* Mo1 Ni3 Pt4 W1 (Cm): rVV10 (remark: doubtful: it includes the strain energy of another functional's geometry) ΔE_mix vs. C2/m W2Pt4Ni3 and C2/m Mo2Pt4Ni3 -0.205 meV atom⁻¹